Calculated properties

Compound, Method, Remark, Segregation energy from the same defect in bulk TiN (negative if bound) [eV]
diffusion of the N self-interstitial along the Σ5 (001) twist grain boundary in rock-salt TiN, RPBE, not checked against measurements, -5.13